DFT results

(010)-oriented scandium aluminate surface (space group P2₁/m), 6.5 Å film; r2SCAN meta-GGA; IP: 5.67 eV
CaZnAsCl (space group R3̄m), nanosheet, 1 layer; rVV10; IP: 4.92 eV
(112̄0)-oriented KBiSSe surface (space group R3m), 6.2 Å film; HSE06 hybrid DFT; IP: 4.93 eV
(101̄0)-oriented Ca₂CdO₃ surface (space group P3̄m1), 11.7 Å film; DFT-LDA; IP: 3.77 eV
(112̄0)-oriented hafnium(IV) nitride surface (space group R3̄m), 6.8 Å film; r2SCAN meta-GGA; IP: 3.94 eV
KAuBr₃, film, in (100) orientation,, about 11 Å thick (on the ordered crystal's own axes), with I for the outermost Br; HSE06 hybrid DFT; IP: 5.88 eV
YWN3 (space group Pmc21), (010) surface, 5.9 Å film; DFT (PBEsol); IP: 5.29 eV
(101)-oriented Rb₂Hg₂SnI₄ surface (space group I4/mmm), 6.3 Å film; r2SCAN meta-GGA; IP: 4.68 eV
(112̄0)-oriented Mg₂PbS₃ surface (space group P3̄m1), 3.8 Å film; HISS; IP: 6.55 eV
MoTlOI₄ (space group C2), nanosheet, 3 layers; HSE06 hybrid DFT (remark: not the ground state); IP: 6.02 eV
(112̄0)-oriented InCrO₂ surface (space group R3̄m), 9.0 Å film; MVS; IP: 3.88 eV
(001)-oriented RhAsS surface (space group P2₁3), 14.4 Å film; r2SCAN meta-GGA; IP: 5.19 eV
BaMgBi2 (space group P4/nmm), (100) surface, 4.7 Å film; HSE06 hybrid DFT; IP: 3.35 eV
(0001)-oriented hexagonal lanthanum bromide surface, 11.1 Å film; r2SCAN meta-GGA; IP: 6.81 eV
(010)-oriented Pb₄O₂SBr₂ surface (space group C2/m), 8.1 Å film; mBEEF; IP: 5.44 eV
(112̄0)-oriented Zn₅S₂SeTe₂ surface (space group R3m), 6.0 Å film; DFT (PBEsol); IP: 5.63 eV
(010)-oriented Ca₂AlNbO₆ surface (space group P2₁/c), 8.1 Å film; DFT (PBEsol); IP: 5.94 eV
(010)-oriented Hg₃S₂Te surface (space group Cc), 13.0 Å film; r2SCAN meta-GGA; IP: 5.42 eV
(100)-oriented Cs₂MgSnTe₄ surface (space group I4̄2m), 9.0 Å film; DFT (PBEsol); IP: 5.34 eV
(101)-oriented Li₄IrO₄ surface (space group I4/m), 9.8 Å film; HSE06 hybrid DFT (remark: not the ground state); IP: 5.34 eV
(010)-oriented In₄GaPAs₄ surface (space group Cm), 4.2 Å film; HSE06 hybrid DFT; IP: 5.59 eV
Hf₃TiSe₈ (space group P2/m), nanosheet, 2 layers; rVV10; IP: 5.53 eV
(001)-oriented K₂TiBr₄I₂ surface (space group C2/m), 6.2 Å film; HSE12; IP: 6.88 eV
(100)-oriented Sr₃Cr₂O₈ surface (space group C2), 8.6 Å film; r2SCAN meta-GGA; IP: 3.99 eV
RbKZn2P2 (space group P-3m1), (11-20) surface, 10.1 Å film; SCAN+rVV10; IP: 3.86 eV
(100)-oriented WV₂O₆ surface (space group P4₂/mnm), 9.3 Å film; HSE06 hybrid DFT (remark: doubtful: the run may have ended in a false, metastable or unconverged electronic or spin state); IP: 6.59 eV
(010)-oriented GaAl₂P₂Sb surface (space group Cm), 4.0 Å film; HSE06 hybrid DFT; IP: 6.04 eV
(010)-oriented In₃GaPSb₃ surface (space group Cm), 11.1 Å film; DFT (PBEsol); IP: 4.70 eV
(110)-oriented ScInMnSe₃ surface (space group Cmcm), 7.4 Å film; HSE06 hybrid DFT (remark: not the ground state); IP: 5.02 eV
(100)-oriented NaAlSe₂ surface (space group I4/mcm), 3.8 Å film; HSE06 hybrid DFT; IP: 6.53 eV
Cd4ZnSSe4 (space group R3m), (11-20) surface, 8.4 Å film; r²SCAN+D3(BJ); IP: 6.02 eV
AlN (space group P42/mnm), (110) surface, 16.8 Å film; AM05; IP: 5.62 eV; vs measured: AlN (P63mc): ionisation energy = 9.5 eV (air-exposed epitaxial film, unchanged after sputter and anneal, synchrotron ARUPS)